Q: What does DFT-PBE give for ordered Hf0.5Zr0.5Co2 [F-43m]?
A: The density is 10.26 g cm⁻³, the decomposition energy (negative if stable) is 1 meV/atom, the cohesion energy is 5.79 eV/atom and the density of states at the Fermi energy is 1.32 per eV per atom.

Q: What does r2SCAN+U give for Ca2FeNbO6 [R3]?
A: The density is 4.53 g cm⁻³ and the decomposition energy (negative if stable) is 20 meV/atom.

Q: What does hybrid DFT (HSE06) give for BiCsHf2O6 [R3m]?
A: The calculated minimum vertical gap between the valence and conduction bands is 5.09 eV.

Task: estimate the DFT (r2SCAN) result for W2NiB2 [I4/mmm].
Answer: density 13.13 g cm⁻³, decomposition energy (negative if stable) 340 meV/atom, cohesion energy 6.71 eV/atom and density of states at the Fermi energy 0.25 per eV per atom